Calculated properties

Compound, Case, Functional, Remark, Result
gas-phase ligand exchange between SiH(OCH3)3 and BH3 to form SiH2(OCH3)2 and BH2OCH3, -, ωB97M-V//ωB97X-D3(BJ), not checked against measurements, "Δ‡H at 298 K (singlet PES, referenced to separated reactants) -5.6 kJ mol⁻¹"
O vacancy with added N near the amorphous La2O3/amorphous HfO2 interface, 0.5 Å into the amorphous HfO2 from interface 1, HISS, one site in one model; a lower structure may be missing; not checked against measurements, "reaction energy for defect passivation using N2 molecules as source or sink of atoms, Fermi level at the middle of the amorphous La2O3 band gap (exothermic negative) 1.05 eV; ΔE_pass for NH3 → passivated defect + 3/2 H2, EF at midgap of a-La2O3 (negative = exothermic) 2.28 eV"